Calculated properties

r²SCAN+rVV10 run on RhSiSe (Pbca) finished: density = 6.91 g/cm3, formation energy ΔE_cp relative to the most competing phases = 7 meV per atom, E_coh = 5.12 eV per atom
r²SCAN+rVV10 run on BaZn4Se5 (P-4m2) finished: density = 5.49 g/cm3, formation energy ΔE_cp relative to the most competing phases = 42 meV per atom, E_coh = 3.35 eV per atom
DFT (r2SCAN) run on ZnAl2SnN4 (I-4) finished: density = 5.17 g/cm3, formation energy ΔE_cp relative to the most competing phases = 14 meV per atom, E_coh = 4.73 eV per atom
r²SCAN+rVV10 run on Li2ThAs2 (P-3m1) finished: density = 5.94 g/cm3, formation energy ΔE_cp relative to the most competing phases = -25 meV per atom, E_coh = 4.33 eV per atom
DFT (r2SCAN) run on Mg3BiN (P6_3/mmc) finished: density = 5.72 g/cm3, formation energy ΔE_cp relative to the most competing phases = -12 meV per atom, E_coh = 3.08 eV per atom
DFT (r2SCAN) run on CaAgVO4 (Pnma) finished: density = 4.50 g/cm3, formation energy ΔE_cp relative to the most competing phases = -11 meV per atom, E_coh = 5.41 eV per atom
DFT (r2SCAN) run on Ca2P (R-3m) finished: density = 1.81 g/cm3, formation energy ΔE_cp relative to the most competing phases = 107 meV per atom, E_coh = 3.55 eV per atom, D(E_F) = 0.31 per eV per atom
r²SCAN+U run on CuBe3AlO5 (P3m1) finished: density = 4.10 g/cm3, formation energy ΔE_cp relative to the most competing phases = 5 meV per atom
r²SCAN+U run on TiTa2O7 (C2/m) finished: density = 6.47 g/cm3, formation energy ΔE_cp relative to the most competing phases = 36 meV per atom
r²SCAN+U run on MnGe2O6 (P4_2/mnm) finished: density = 5.87 g/cm3, formation energy ΔE_cp relative to the most competing phases = 0 meV per atom
optB88-vdW run on Tl3GeTe3 (R-3) finished: density = 6.92 g/cm3, formation energy ΔE_cp relative to the most competing phases = 28 meV per atom; vs measured: Tl3GeTe3 (P-1): density 7.61 g/cm³ (experimental density)
SCAN run on AgPdO2 (Pmmm) finished: density = 7.55 g/cm3, D(E_F) = 0.37 per eV per atom
hybrid DFT (HSE06) run on Lu6Hf2V5Re3B32 (Pm) finished: density = 9.20 g/cm3, formation energy ΔE_cp relative to the most competing phases = 21 meV per atom
DFT (r2SCAN) run on Zr8Tc (R-3) finished: density = 6.91 g/cm3, formation energy ΔE_cp relative to the most competing phases = 16 meV per atom, E_coh = 5.84 eV per atom, D(E_F) = 1.18 per eV per atom
r²SCAN+U run on FeTi2TaO8 (Cmmm) finished: density = 5.90 g/cm3, formation energy ΔE_cp relative to the most competing phases = 14 meV per atom
DFT (r2SCAN) run on zinc-blende Sn0.5Si0.5 finished: density = 4.48 g/cm3, formation energy ΔE_cp relative to the most competing phases = 149 meV per atom, E_coh = 3.81 eV per atom